CsAu3O2 (P-3m1) by PBEsol -> lattice parameter a 5.906 Å, c lattice constant 5.025 Å
rhombohedral ordered Ge0.2Si0.8 (R-3m, no. 166) by PBEsol -> lattice parameter a 3.880 Å, c lattice constant 47.49 Å
monoclinic Li3Cl2Br (C2/m, no. 12), bromine-site sulfur (S_Br), 1 out of 5 by r2SCAN -> lattice parameter a 6.359 Å, lattice parameter b 11.19 Å, c lattice constant 3.610 Å, mean dopant-site bond length (CN = 6) 2.613 Å, ΔV/V (per-atom volumes) -0.944 %
HgZnSTe (R3m), Li substituting for Hg, 1 in 7 by r2SCAN -> lattice parameter a 4.222 Å, c lattice constant 20.79 Å, mean dopant-site bond length (CN = 4) 2.546 Å, ΔV/V (per-atom volumes) -1.762 %
monoclinic Ga2Al2N3As (Pm, no. 6) by PBEsol -> lattice parameter a 5.454 Å, lattice parameter b 3.330 Å, c lattice constant 5.886 Å, conventional unit cell angle β 90.03 °
trigonal PdTeSe (P3m1, no. 156), tellurium-site iodine (I_Te), doped with 25% iodine by PBEsol -> lattice parameter a 3.915 Å, c lattice constant 4.904 Å, mean dopant-site bond length (CN = 3) 2.699 Å, ΔV/V (per-atom volumes) 1.578 %
orthorhombic PtPdGeSi (Pmn21, no. 31) by PBE -> lattice parameter a 3.607 Å, lattice parameter b 5.740 Å, c lattice constant 6.152 Å, crystallographic density Dx 10.49 g/cm³, average nearest-neighbour interatomic distance 2.491 Å, minimum distance between any two atoms 2.439 Å
trigonal HfZrTiN3 (P3m1, no. 156), titanium-site molybdenum (Mo_Ti), biaxial ε∥ = +3% on (0001), doping level 1/4 by PBEsol -> lattice parameter a 3.230 Å, c lattice constant 7.442 Å, mean dopant-site bond length (CN = 6) 2.247 Å, ΔV/V (per-atom volumes) -0.264 %